First-principles data

La_Hf–V_O pair at the 180° (010) DW in polar o-phase HfO2 (Pca2_1), with tetragonal displacements inverted across the wall and no slip of the polar layers, giving local Pbca order, defect associate of charge +1 occupying (0, 0, 0) and (-0.25, -0.25, -0.25) in reduced coordinates of the nonpolar parent, 3-fold coordinated oxygen site, 53 Å² of wall per associate by r²SCAN+rVV10 (remark: not checked against measurements; the defect changes its form as the wall passes; uncorrected for its images' field, which can attract the wall) -> unsigned energy difference of the defect between the two domains 1.281 eV
interstitial O at the 180° domain wall on (010) in polar orthorhombic (Pca21) HfO2, tetragonal mode in antiphase across the wall, in-register polar layers (Pbca-like), -2 charge state, defect position (0, 0, 0.5) in nonpolar parent cell units, one defect every 53 Å² of wall by HSE06 on r²SCAN+rVV10 geometries (remark: not checked against measurements; the defect partly reverses its neighbours; the defect changes its form as the wall passes; uncorrected for its images' field, which can attract the wall) -> unsigned energy difference of the defect between the two domains 0.000 eV
dopant–vacancy pair (Y on the Hf site, O vacancy) at the head-to-tail 90° (011) domain wall in the Pca21 phase of Hf0.5Zr0.5O2, a twin that exchanges b and c, by the operation (a,c,b), cations ordered in planes that alternate along a, charge +1, defect at (0, 0, 0) and (0.25, -0.25, -0.25) of the non-polar parent's cell, 3-fold O site, one defect per 75 Å² of wall by PBEsol on r²SCAN+rVV10 geometries (remark: not checked against measurements; the periodic cell distorts the wall's potential step; uncorrected for its images' field, which can attract the wall) -> unsigned energy difference of the defect between the two domains 0.000 eV
Y_Hf–V_O pair at the 180° (100) DW in polar o-phase HfO2 (Pca2_1), same sign of tetragonal distortion in both domains, no polar-layer offset, defect of charge +1 at fractional coordinates (0.5, 0, 0.5) and (0.25, -0.25, 0.25) of the paraelectric parent, 3-coordinated oxygen site, wall area 51 Å² per defect by HSE06 on r²SCAN+rVV10 geometries (remark: not checked against measurements; uncorrected for its images' field, which can attract the wall) -> unsigned energy difference of the defect between the two domains 0.208 eV